DFT results

With HSE06 (partly with r2SCAN force constants) + T-matrix and Boltzmann transport, we obtain for Mg on Si's site in 3C-SiC in F-43m (charge -2, no free-carrier scattering, 1e20 defects/cm³) (remark: the same calculation in r2SCAN missed its lab check on dopants that give free carriers; the defect's scattering is probably a little low; may not be converged in the phonon mesh) a relative reduction in κ_ph (300 K) of 35 % and an additional thermal resistivity at 300 K of 0.99 m K/kW.
With r2SCAN + T-matrix and Boltzmann transport, we obtain for magnesium at an interstitial site (Mgᵢ) in c-boron nitride (q = +2, n_def = 1 × 10²⁰ cm⁻³, no scattering by free carriers) (remark: this method missed its lab check on dopants that give free carriers; the defect's scattering is probably a little low) a relative reduction in κ_ph (300 K) of 64 % and an additional thermal resistivity at 300 K of 2.2 m K/kW.